- ditantalum silicide in I4/mcm, Bi at the Si position, 1 in 8: r²SCAN+SOC DOS within ~0.4 eV of EF 0.521 states/eV per atom